DFT results

Calculations on a •N≡Ga3 dangling bond with an added F, near the interface of SiO2 on polar-face Al0.25Ga0.75N (1.1 Å into the Al0.25Ga0.75N from its (000-1) nitrogen-face interface with SiO2 (interface 2)) with HSE06 (remark: one site in one model; this method missed its lab check) yield a Fermi-contact term A_iso for O-17, atom of highest spin density, q = +1 of -47.8 MHz. With HSE06, we obtain for interstitial O near the interface of amorphous Al2O3 on amorphous In3GaZn2O8 (1.3 Å into the amorphous Al2O3 from interface 1, bonded to 2 O at charge +2, bonded to 3 Al at charge -2) (remark: one site in one model; this method missed its lab check) a Fermi-contact term A_iso for O-17, atom of highest spin density, q = +1 of -51.6 MHz.